Bi2O8SbV (I-4); PET-OMat-S+D3(BJ) (machine-learned potential) (remark: doubtful: the cell and its end members may not have kept one structure); alloy formation enthalpy from the I41/a parent compounds BiVO4 and BiSbO4: 13.37 meV atom⁻¹